At the transition-state theory on optB88-vdW//r²SCAN+rVV10 (no better than guessing on published processes) level, the initial uptake of tricarbonyl(trimethylenemethane)ruthenium after the inhibitor acetylacetone (enol) (100 Pa; a layer with a one-molecule gap in each cell wherever it stays) on wurtzite CoO(0001) with 5.7 bridging OH per nm² (a model of cobalt's native oxide) versus amorphous SiO2 with 4.1 OH per nm² (10 Pa precursor partial pressure) (remark: r2SCAN+rVV10 missed its lab check on sticking probabilities; first steps on ideal surfaces, not a film's selectivity; one patch of a glass that a learned potential made; the reference surface relaxed to a lower form; the slab has a lower form; this approach missed its lab check on selectivity; this method nearly closes the oxide's gap; uptake on oxidised Co may be too high) shows a lg of the uptake rate on surface-oxidised Co relative to that on SiO<sub>2</sub>, at 150 °C of -2.3.